First-principles data

solid Ru(C4H6)(CO)3 (C4H6 has SMILES C=CC=C) (molecular crystal, space group Pnma, 4 formula units per primitive cell, hypothetical packing copied from the Fe analogue) was studied in rev-vdW-DF2 (remark: this method missed its lab check on differences between like compounds; probably too high, as the crystal has no thermal expansion or disorder), where its entropy of sublimation at 298 K and 1 bar equals 188 J/(mol K).
Within a collision-limit estimate on PBE0-D3(BJ), the gas-phase reaction La(dmamp)3 → La(dmamp)2 + dmamp (dmamp: 1-dimethylamino-2-methyl-2-propoxo) (remark: not checked against measurements; the functionals disagree widely) is found to have a maximum possible log10 k∞ at 200 °C, k∞ in s⁻¹ of -32.0, a maximum possible log10 k∞ at 300 °C, k∞ in s⁻¹ of -22.6 and a maximum possible log10 k∞ at 400 °C, k∞ in s⁻¹ of -16.0.
a substrate-free GeO₂ film (tetragonal rutile, P42/mnm) with (101) orientation and 7 layers of cations (bare surfaces) was studied in one-shot HSE06 on r2SCAN+rVV10 orbitals and geometries (remark: not checked against measurements; the k-mesh can miss a band edge), where its electron affinity (EA) based on the bulk conduction band edge, averaged over the top and bottom surfaces equals 4.96 eV.
the conversion of singlet octahedral [ZnI(H₂O)₅]⁺ to singlet trigonal bipyramidal [ZnI(H₂O)₄]⁺ in aqueous solution (balanced with H2O(l)) was studied in ωB97M-V/SMD//B3LYP-D4 with no outer waters (remark: not checked against measurements), where its standard Gibbs energy difference (products − reactants) at 25 °C equals -1.6 kJ/mol.